First-principles data

SCAN+rVV10 run on monoclinic cobalt dinitride (space group P2_1/c, #14), using the IrN2 cell parameters finished: computed band gap = 0.00 eV
revM11 run on monoclinic MgZn3Hg2Te6 (space group C2, #5), (001) in-plane biaxial strain of +1.6%, no out-of-plane cell relaxation finished: computed band gap = 5.39 eV